DFT results

Compound & Space group & Case & Theory & Density of states within about 0.4 eV of the Fermi level [states/eV per atom] \\
\hline
Ti5In2N3 & R-3m & Zn substituting for In, 1 in 8 & r2SCAN+D3(BJ) & 0.488 \\
La2Ir4AlSn3 & P-4m2 & - & BEEF-vdW & 0.633 \\